First-principles data

r2SCAN on HSE06 geometries run on HfSiO₄ [I4₁/amd, tetragonal], complex of a F-on-O substitution and a Ti-on-Hf substitution, charge 0, spin 1/2, about Cs symmetry, nucleus: O with 1 Si at 1.63 Å, 1 Ti at 2.11 Å and 1 Hf at 2.25 Å, 2.11 Å from the atom with the most spin, mean of 2 alike (remark: the sign means little, as η is near 1) finished: nuclear quadrupole coupling constant of ¹⁷O = -2.98 MHz
r2SCAN run on GaAs [F-43m, cubic], O in an interstitial site at the Ga core of the perfect 60° dislocation, Burgers vector 1/2⟨110⟩, line along ⟨110⟩, glide plane (111), core structure: glide set, with a 5/7 ring and a single period, one defect per 16.0 Å of line finished: nearest-neighbor distance of O in bulk, q = 0 = 1.75 angstrom, Löwdin partial charge of O in the bulk for the 0 charge state = -0.73 e, defect-induced volume change upon relaxation in the bulk, charge 0 = 13.2 Å³
harmonic transition-state theory on RPBE//rev-vdW-DF2 run on elementary step MoCl₅* + SiH₃* → MoCl₄* + SiH₃Cl* on Si-terminated Mo₅Si₃(110) (remark: a much lower path may exist; only an estimate, as no saddle converged; further bonds break past the saddle) finished: log10 k_fwd (s⁻¹ per site, unit coverages) at 200 °C = -11.7, log10 k_fwd (s⁻¹ per site, unit coverages) at 300 °C = -7.2, log10 k_fwd (s⁻¹ per site, unit coverages) at 400 °C = -4.0
PBE0-D3(BJ)/SMD//B3LYP-D4 run on NH₂O⁻-induced splitting of Si(GeH₃)₃-GeH₃ (SiGe model cluster) at its Si–Ge bond under aqueous conditions, microsolvated by 3 extra waters, 1 mol/L etchant, associative route (remark: this method missed its lab check; the change with temperature is unreliable; ωB97M-V's barriers for Ge and SiGe are far above those from measured etch rates) finished: decadic logarithm of the Eyring–Polanyi rate per bond in s⁻¹ at 80 °C with etchant at 1 mol dm⁻³ = -0.8
r2SCAN+rVV10 run on bare (110)-oriented copper surface, surface Cu atom (bonded to 7 Cu, and to N of the adsorbate; 0.1 Å above the adsorbate-free surface's top heavy atom; one of 2 alike) beside the adsorbed product of the step SiMe3(NMe2) → SiMe3* + NMe2*, surface coverage 0.93 nm⁻² (remark: the product may have lower forms) finished: shortest Cu–Cu bond = 2.49 angstrom, max. Cu-Cu bond distance = 2.59 angstrom, Cu–N(ads) bond length = 1.98 angstrom
LC-ωPBE-D3(BJ)/SMD//B3LYP-D4 run on OH⁻-induced rupture of the Ge–Ge bond in the model germanium cluster GeH(GeH₃)₂-GeH₃ in water with N(CH₃)₄⁺ present, direct mechanism with no adduct intermediate, 3 additional explicit waters, preformed etchant complex at 1 mol/L (remark: this method missed its lab check) finished: Gibbs free energy of association of the separated reactants into the reactant complex at 25 °C = 23.8 kJ/mol, free energy at 25 °C of the bond-cleaved intermediate with a new group on the centre, relative to the isolated reactants = 93.3 kJ/mol, TS2 free energy referenced to the free reactants (H-transfer step, T = 25 °C) = 110.3 kJ/mol, G(product complex) − G(separated reactants) at 25 °C = 38.3 kJ/mol
r2SCAN with HSE06 band edges run on ordered inverse spinel Zn₂SnO₄ [P4₁22, tetragonal], interstitial C atom, using elemental reference phases for the atomic chemical potentials (remark: a lower state may be missing; an unsure finite-size correction; not checked against measurements) finished: formation energy for EF in the middle of the band gap = 1.57 eV, defect charge state q (EF at midgap) = 4 e
r2SCAN run on CoSi [P2₁3, cubic], freestanding (110) thin film (t = 0.62 nm), N = 12 layers, Si-terminated both sides, cleaved 0.58 Å above the next mixed Co/Si layer, Cl coverage 3.7 atoms/nm² (ordered, top face only), T = 300 K, current ∥ [1-10] (remark: not checked against measurements; magnetic here, unlike the bulk, perhaps spuriously; functionals differ widely on its moments; very sensitive to the Fermi level) finished: ballistic conductance per unit width at E − EF = -0.2 eV = 1.73 G₀/nm, ballistic conductance per unit width at E − EF = -0.1 eV = 1.09 G₀/nm, ballistic conductance per unit width at E − EF = +0.1 eV = 1.09 G₀/nm, ballistic conductance per unit width at E − EF = +0.2 eV = 1.85 G₀/nm
HSE06 run on alpha-Al2O3 [R-3c], Y on Al's site next to a vacancy of O, net spin 1 μB at charge -1 and 0 μB at charge -2 (remark: the spin is unsure; such barriers missed their lab check, and real ones can be far lower) finished: classical electron capture barrier at charge -1 from the configuration coordinate diagram = 0.16 eV, nonradiative electron capture barrier in the Marcus approximation, charge state -1 before capture = 0.16 eV
rev-vdW-DF2 run on atomic H adsorbed on Mo(110) precovered with 1.1 PhMe per nm², simulation cell of 1.75 nm² in the surface plane finished: minimum bond length from adsorbed-species hydrogen to surface molybdenum = 1.94 angstrom
HISS run on alpha-quartz GeO₂ [P3₁21, trigonal], Ge vacancy, spin state with total moment 0 μB for defect charge 0 and 1 μB for defect charge -1, metastable form of the defect at charge -1 (remark: one charge is never the lowest (negative U)) finished: total mass-weighted distortion ΔQ (0/-1) = 6.69 amu^½ Å, largest atomic displacement between the 0 and -1 charge states = 0.39 angstrom
r2SCAN run on AlN [F-43m, cubic], (111)[1-10] shear loading, all other σij = 0 finished: length of the most stretched Al–N bond at 17.5% shear strain = 1.904 angstrom, length of the most stretched Al–N bond at 21% shear strain = 1.909 angstrom, length of the most stretched Al–N bond at 24.5% shear strain = 1.914 angstrom, length of the most stretched Al–N bond at 28% shear strain = 1.919 angstrom, length of the most stretched Al–N bond at 30.2% shear strain = 1.922 angstrom, length of the most stretched Al–N bond at 31.5% shear strain = 1.923 angstrom
r2SCAN run on MoSi₂ [I4/mmm, tetragonal], (001) cleavage through a layer of substitutional C on Si sites, C11b structure, 2.44 C per nm² or 1 per 4 primitive cells of the plane, charge-neutral cell, cleaved between atomic planes 1.33 Å apart, Si-terminated on both sides finished: decohesion energy without relaxation at a separation of 0.25 Å beyond the equilibrium interplanar spacing = 0.360 J/m2, decohesion energy without relaxation at a separation of 0.45 Å beyond the equilibrium interplanar spacing = 0.921 J/m2, decohesion energy without relaxation at a separation of 0.56 Å beyond the equilibrium interplanar spacing = 1.260 J/m2, decohesion energy without relaxation at a separation of 0.65 Å beyond the equilibrium interplanar spacing = 1.538 J/m2, decohesion energy without relaxation at a separation of 0.9 Å beyond the equilibrium interplanar spacing = 2.267 J/m2, decohesion energy without relaxation at a separation of 1.4 Å beyond the equilibrium interplanar spacing = 3.335 J/m2
r2SCAN+rVV10 run on Zn+Mo co-substituted rocksalt GaN (cation-site fractions: 25% Zn, 8.33% Mo), unstressed, disorder represented by a single Ga₃₂Zn₁₂Mo₄N₄₈ quasirandom cell finished: average Bader charge of Ga = 1.74 e, average Bader charge of Zn = 1.21 e, average Bader charge of Mo = 2.30 e, average Bader charge of N = -1.65 e
LDA on r2SCAN+rVV10 geometries run on unsupported (111) nanosheet comprising 6 cationic layers of m-HfO₂ (P21/c), clean surfaces, 2 Al substituting for Hf and 1 O vacancy per 49 Å² cell, dopants in the surface cation layer (remark: the same calculation in r2SCAN+rVV10 missed its lab check) finished: Al segregation energy ΔE_seg (mid-film reference, negative when energetically preferred) = -0.854 eV per Al
r2SCAN run on a regular O atom (as a self-trapping site) near the interface of amorphous HfO2 on amorphous InGaZn4O7, 3.6 Å into the amorphous HfO2 from interface 2, at a site bonded to 3 Hf (remark: one site in one model; the glass itself may hold the carrier; the same calculation in HSE06 missed its lab check) finished: +1/0 trap level above the valence band edge of amorphous InGaZn₄O₇ = 0.18 eV